First-principles data

When Na2ScCoO4 [P2/m] is calculated with SCAN+rVV10, the formation energy is -2.4 eV/atom.
We ran mTASK on ReMo2PtTe8 [P2/m] and found that its DOS near E_F (about ±0.4 eV) is 0.695 states/eV per atom.
We ran rVV10 on NbVS2Se2 [P-3m1] and found that its net magnetization is 0.1 μB per atom.
When ScCd3AlO6 [R3m] is calculated with DFT (LDA), the average electron effective mass is 0.24 m0.